Computed values

r²SCAN molecular dynamics run on BN, lattice N atom given an initial recoil energy, h-BN structure, bonded to 3 B, 192-atom cell, 0 K, r2SCAN+rVV10 lattice parameters, PKA direction [0 -1 1 0.32] in four-index notation, 63° off-bond, 1.2 Å impact parameter on the B atom 2.6 Å ahead, individual trajectory, recoil energy 24.8 eV finished: number of vacant B sites left = 0.00, number of vacant N sites left = 1, number of atoms left out of place (interstitial, shifted or on another element's site) = 1, number of atoms that took a like atom's site = 0.00, final distance of the struck atom from its site = 3.9 Å